Simulation summary

r2SCAN+rVV10 predicts that an isolated slab with 6 metal-atom layers built from bulk P21/c Hf₀.₅Zr₀.₅O₂ in the (-111) orientation (Hf and Zr in alternate planes, 2×1 cell, bare, doped with 2 Y for Hf and 1 O vacancy per 88 Å² cell, dopants in the middle layers) (remark: not checked against measurements) has an effective coordination number averaged over Y sites of 6.3, an average Y–ligand distance in the first coordination shell of 2.250 Å, a mean net atomic charge of Y from Bader analysis of 2.23 e, a shortest Y–Y distance of 3.51 Å, a min. V_O–Y spacing of 2.03 Å and a mean bond-vector change far from the dopant atoms of 0.02 Å. r2SCAN+rVV10 gives a wurtzite AlN (10-10) slab model (space group P63mc, 6 cation layers, no substrate) (3×2 cell, bare, doped with 1 Y for Al per 92 Å² cell, dopants in the outermost cation layer) (remark: not checked against measurements) an effective coordination number averaged over Y sites of 3.0, an average Y–ligand distance in the first coordination shell of 2.163 Å, a mean net atomic charge of Y from Bader analysis of 1.99 e and a mean bond-vector change far from the dopant atoms of 0.00 Å.